DFT results

formula & space group & case & functional & remark & result \\
\hline
monoclinic Ir4Ta2ScYSbP3 & Pm & - & HSE03 & doubtful: it includes the strain energy of another functional's geometry & energy of mixing from YScTa2Ir4Sb4 and YScTa2Ir4P4 in the Pm structure 24.38 meV/atom \\
(11-20)-oriented hexagonal InZr2 surface & P6_3/mmc & 10.0 Å thin film & HSE06 & - & density of states within about 0.2 eV of the Fermi level 0.845 states/eV per atom \\
B2 RuV & - & Lu incorporated on the vanadium sublattice (Lu_V), 25% Lu doping & MS0 & - & density of states within about 0.4 eV of the Fermi level 0.704 states/eV per atom \\
tetragonal RhYPO & P4/nmm & - & PBEsol+DMFT & - & largest lasting moment of a d shell in the paramagnet 0.120 μB; largest instantaneous moment of a d shell 1.205 μB; mass enhancement of the quasiparticles 1.108 \\
(010)-oriented orthorhombic IrV5 surface & Cmmm & 18.7 Å thin film & HSE06 & - & work function 4.8 eV \\
tetragonal NiCo5Mn4 & P4/mmm & neutral antisite Ni on the Mn sublattice (Ni_Mn) (14-fold site), periodic cell with 40 atoms & r2SCAN & - & mean outward shift of the defect site's first shell of neighbours -0.021 Å; largest shift of a host atom 0.059 Å \\
(010)-oriented orthorhombic Cu6Ag surface & Immm & 3.5 Å thin film & HSE06 & - & work function 4.5 eV \\
cubic GaPdY2 & Fm-3m & Hf incorporated on the Y sublattice (Hf_Y), 1 out of 16 & PBEsol & - & substitution energy 0.4 eV \\